Simulation summary

CoIn2PbO6 (R3) by r2SCAN => formation energy from the elements -1.4 eV atom⁻¹